Calculated properties

periclase (magnesium monoxide), arsenic atom occupying a magnesium lattice site, defect charge +3, carrier-phonon scattering not included by r2SCAN + T-matrix and Boltzmann transport (remark: this method missed its lab check on dopants that give free carriers; the defect's scattering is probably a little low) => critical defect density nc for a 10% loss of lattice thermal conductivity (LTC) at 300 K 2.7e+19 per cm³, critical defect density nc for a 50% loss of lattice thermal conductivity (LTC) at 300 K 4e+20 per cm³
a-InGaZnO (In:Ga:Zn = 1:3:6), Zn atom (bonded to 4 O at 1.92 to 2.01 Å), defect-free, melt-quenched sample 4 by HSE06 on r2SCAN geometries (remark: such values missed their lab check; a learned potential made the glass) => ⁶⁷Zn C_Q -17.1 MHz